DFT results

- Ac3P2S [Immm]: r²SCAN+rVV10 energy of formation -2.00 eV per atom
- PtCuBe2 [Fm-3m], interstitial H: r2SCAN meta-GGA change of the cell's net moment with one H atom added 0.00 μB
- Mg₃Ni₄P₄ [#71]: r2SCAN meta-GGA density 4.95 g/cm³, energy above competing phases 48 meV/atom, cohesive energy 4.00 eV/atom, states at Fermi level 0.40 per eV per atom
- ordered Hg₀.₃Cd₀.₇F₂ [#12]: r²SCAN+rVV10 volume 13.2 Å³ per atom
- Ti7Ta2Pd11 [P4mm], no spin: r2SCAN meta-GGA energy of formation -0.53 eV per atom
- ThNH [R-3m]: r2SCAN meta-GGA shear modulus 56 GPa, Young's modulus 145 GPa
- Ac₃Cu₄Ge₄ (112) surface [#71]: r2SCAN meta-GGA surface energy 1.05 J/m²
- Pd₇Al₁₂ [#6]: r2SCAN meta-GGA volume 16.4 Å³ per atom